## dolomite-type BaTi(BO₃)₂
r2SCAN results
occupation n_5p per Ba atom: 5.9
barycentre of the filled part of the Ba 5p band referenced to the valence band edge E_v: -10.62 eV
occupation n_3d per Ti atom: 1.9
barycentre of the filled part of the Ti 3d band referenced to the valence band edge E_v: -3.90 eV
occupation n_2p per B atom: 1.0
barycentre of the filled part of the B 2p band referenced to the valence band edge E_v: -4.66 eV